Computed values

* m-HfO₂, La_Hf-Zr_Hf complex, charge 0, spin 1/2, about C1 symmetry: DD-PBE0 on HSE06 geometries N↑ − N↓ summed over all Hf atoms -0.03 electrons, N↑ − N↓ summed over all La atoms 0.02 electrons, N↑ − N↓ summed over all O atoms 1.00 electrons, N↑ − N↓ summed over all Zr atoms 0.00 electrons